DFT results

| Formula | Case | Theory | d(Si–Si) for the bond to the leaving group [angstrom] | Imaginary frequency (absolute value) [1/cm] | Si-O distance (forming bond) [angstrom] | Bond angle between the attacking and departing groups [°] |
|---|---|---|---|---|---|---|
| TS2 of HO2⁻-mediated oxidation of the Si-Si bond in the SiH2(SiH3)-SiH3 cluster (silicon model) in aqueous solution | 1 further explicit water, etchant at 1 mol/L, multistep oxidation; at this point: Si-O forms, Si-Si breaks and O-O breaks | B3LYP-D4/C-PCM | 2.517 | 422 | 2.583 | 40 |